Crystal, Space group, Theory, a-axis length [Å], Volumetric mass density [g/cm^3], ⟨d_NN⟩ [Å], Mean separation ⟨d⟩ between magnesium and its 6 closest neighbors [Å]
HfMg₆O₈, Fm3̄m, DFT-r2SCAN, 8.563, 4.785, 2.098, 2.142